Task: estimate the r²SCAN result for CsK3Au2Bi2 (Pm).
Answer: average distance from the Bi site to its 2 nearest neighbors 2.747 Å